When the point defect Ce_Zr in ordered Hf0.5Zr0.5O2 (#2) (chemically ordered alloy, elemental reservoirs (Δμi = 0 for all species)) is calculated with r2SCAN with HSE06 band edges (remark: not checked against measurements), the formation energy for EF in the middle of the band gap is 0.95 eV and the stable charge state q at midgap EF is 0.00 e.